First-principles data

- VV (q = 0) in zinc-blende SiC with one C side atom and strain components (+2%, +2%, +2%): ΔSCF r2SCAN photon energy of the ZPL 0.8547 eV
- hBN with C on B(0,0) N(1,1) and O on N(2,0) and Be on B(2,1): HSE06 photon energy of the ZPL 1.886 eV, Huang–Rhys parameter S 3.61, difference dipole moment 15.7 D, energy of the triplet above the ground state 1.27 eV